First-principles data

Within harmonic transition-state theory on rev-vdW-DF2, the reaction Mo(PhEt)2* → Mo(cyclo[C(CHCH3)CHCHCHCHCH])(PhEt)* + H* on Mo(110) precovered with 4.6 H per nm² (1.75 nm² cell, PhEt: ethylbenzene) (remark: this method missed its lab check on clean surfaces' barriers; any barrier to entering the layer is left out; may be too fast, as any rise to the separated fragments isn't counted) is found to have a log10 γ (reaction probability per gas-phase collision with the surface, no blocking by the layer, 300 °C) of 0.0.